Computed values

B3LYP-D4/C-PCM with 12 explicit outer waters predicts that [Ru(NH3)5(OH)]2+ in water (octahedral, doublet) has a mean coordination bond length ⟨Ru–NH3⟩ of 2.124 Å, an average Ru–O(hydroxide) bond length of 2.013 Å, a number of H-bonds donated to outer-shell waters of 10 and a number of HOH···solute hydrogen bonds from the outer waters of 2.

B3LYP-D4/C-PCM with 12 explicit outer waters gives aqueous [Ru(NH3)(OH)4(H2O)] (octahedral, triplet) a mean coordination bond length ⟨Ru–NH3⟩ of 2.119 Å, an average Ru–O(hydroxide) bond length of 1.970 Å, a mean Ru–O(H2O) bond length of 2.081 Å, a number of H-bonds donated to outer-shell waters of 7 and a number of HOH···solute hydrogen bonds from the outer waters of 6.